First-principles data

At the r²SCAN+rVV10 level, Cd(0001) on ZrN(001) (rock salt type) shows a work of separation of 1.31 J/m², a work of adhesion (at most twice the metal's surface energy) of 0.92 J/m² and a contact angle of 0 degrees.
According to r²SCAN+rVV10, P6/mmm SrPd5(0001) on Ccce AuSn4(010) has a work of separation of 2.97 J/m², a shortest distance across of 2.65 Å and a contact potential of 0.71 eV.
According to r²SCAN+rVV10, a NiSi2(110) [Fm-3m]/BiTaO4(010) [Pnna] stack (remark: this method failed a lab check: work of separation) has a work of separation of 0.29 J/m².
According to r²SCAN+rVV10, a ScAl3(110) [Pm-3m]/HfZrO4(101) [P-1] [baddeleyite (-101)] stack (remark: this method failed a lab check: work of separation) has a work of separation of 1.66 J/m².